DFT results

Zr2Sn in P63/mmc, (11-20) surface, 10.0 Å film by DFT (PBEsol) -> work function 4.1 eV
(11-20) MgTi5 surface in P-6m2, t_film = 7.3 Å by r2SCAN+rVV10 -> work function 3.5 eV
(100) Hf5N4 surface in I4/m, t_film = 7.1 Å by HSE06 hybrid DFT -> computed band gap 0.0 eV
SrGa6 in P4/mmm by r2SCAN meta-GGA -> density of states within about 0.4 eV of the Fermi level 0.274 states/eV per atom
Hf3TiS2Se6 in C2/m, sheet, 1 layer by rVV10 -> energy of formation -1.2 eV per atom
PtAuAg10 in Cm by DFT (PBEsol) -> mean distance from Au to its 12 nearest neighbours 2.860 Å, mean distance from Pt to its 12 nearest neighbours 2.852 Å
MgSc2Ni in P4/mmm, Pb substituting for Mg, 1 in 8 by r2SCAN meta-GGA -> lattice constant a 3.216 Å, lattice constant c 7.537 Å, mean distance from the doped site to its 12 nearest neighbours 3.209 Å, change in volume per atom -1.178 %
(100) Au2Cu2Sn surface in P4/mbm, t_film = 3.5 Å by HSE06 hybrid DFT -> computed band gap 0.0 eV
Sr2NiAgAl4 in Pm by DFT (PBEsol) -> volume 22 Å³ per atom
CuTiGe in Pnma, (010) surface, 7.6 Å film by HSE06 hybrid DFT -> computed band gap 0.0 eV
(10-10) TiRhP surface in P-62m, t_film = 21.5 Å by vdW-DF-cx (remark: doubtful: it includes the strain energy of another functional's geometry) -> surface energy 2.8 J/m²
(110) MgY2Au surface in P4/mmm, t_film = 10.4 Å by HISS+SOC (remark: doubtful: it includes the strain energy of another functional's geometry) -> surface energy 1.1 J/m²
V8GaC4 in P-1, neutral antisite gallium on the vanadium sublattice (Ga_V) (site 1 of 4), 26-atom simulation cell by DFT (PBEsol) -> density of states within about 0.4 eV of the Fermi level 0.671 states/eV per atom
(100) Ti3Sn2N5 surface in C2/m, t_film = 10.0 Å by r2SCAN meta-GGA -> density of states within about 0.2 eV of the Fermi level 0.219 states/eV per atom
Sr2ZrGeO6 in Fm-3m, In substituting for Ge, 1 in 4 by r2SCAN meta-GGA -> lattice constant a 8.025 Å, change in volume per atom 3.839 %
AgAl7 in Fm-3m by DFT-LDA -> density of states within about 0.4 eV of the Fermi level 0.366 states/eV per atom
TaNb6C3N4 in Cm, fluorine incorporated on the nitrogen sublattice (F_N) (site 4 of 4), sublattice concentration 1/12 by r2SCAN meta-GGA -> lattice constant a 7.736 Å, lattice constant b 3.002 Å, lattice constant c 13.51 Å, mean distance from the doped site to its 6 nearest neighbours 2.344 Å, change in volume per atom 0.612 %
Hf2NiP in P-1, selenium incorporated on the phosphorus sublattice (Se_P), sublattice concentration 1/8 by rev-vdW-DF2 -> density of states within about 0.4 eV of the Fermi level 0.625 states/eV per atom
barium metatitanate (BaTiO3) in C2/m, (100)-oriented surface, t_film = 12.9 Å by r2SCAN meta-GGA -> ionization potential 5.3 eV
NbWSSe3 in Pmn21 by OFR2 -> density of states within about 0.4 eV of the Fermi level 0.426 states/eV per atom
hexagonal close-packed aluminium, substitutional lithium atom (Li_Al), sublattice concentration 1/36 by MGGAC (remark: doubtful) -> density of states within about 0.4 eV of the Fermi level 0.341 states/eV per atom
(001) Au2Ag surface in I4/mmm, t_film = 18.4 Å by HSE06 hybrid DFT -> computed band gap 0.0 eV
magnesium metasilicate post-perovskite, selenium incorporated on the magnesium sublattice (Se_Mg), sublattice concentration 1/6 by r2SCAN meta-GGA -> substitution energy 8.9 eV
Hf5CuZn4 in P4/mmm, neutral zinc-site vacancy (V_Zn) (site 2 of 2), 40-atom supercell, elemental reference states by r2SCAN meta-GGA -> defect formation energy 1.9 eV